DFT results

compound  symmetry  functional  D(E_F) [per eV per atom]
ZnSc6S5  C2/m  DFT (r2SCAN)  0.35
Ca6AuBi5  Cmmm  r²SCAN+rVV10  0.42
Rb2Mo9S11  R-3c  DFT (r2SCAN)  0.46
Sc12Co5Ga  Immm  DFT (r2SCAN)  0.56
La3CoIn  P6_3/mmc  DFT (r2SCAN)  0.71
Ca2GaBiAs  P2_1/m  r²SCAN+rVV10  0.41
SrCo2GaN  Cmcm  DFT (r2SCAN)  0.58
Zr2SbSe2  R-3m  r²SCAN+rVV10  0.54
V6FePd  Pm-3  DFT (r2SCAN)  0.69
Ce2Ir3Ge5  Ibam  DFT (r2SCAN)  0.59
Ti3PdAl4  P4/mmm  DFT (r2SCAN)  0.62
La2Ni3In5  Cmc2_1  DFT (r2SCAN)  0.62